RuYSi2 [No. 62] was studied in r2SCAN meta-GGA, where its ε_1 at 633 nm equals -0.15 and its imaginary part of the relative permittivity at 633 nm equals 16. Within r2SCAN meta-GGA, La2Pd4AgAs3 [P-4m2] is found to have an ε_1 at 633 nm of 3.2 and an imaginary part of the relative permittivity at 633 nm of 12. PdCo2Te6 [No. 162] was studied in r2SCAN+rVV10, where its ε_1 at 633 nm equals -0.72 and its imaginary part of the relative permittivity at 633 nm equals 23. MnCu2AgS4 [No. 121] was studied in r2SCAN meta-GGA, where its ε_1 at 633 nm equals 3.1 and its imaginary part of the relative permittivity at 633 nm equals 1.9.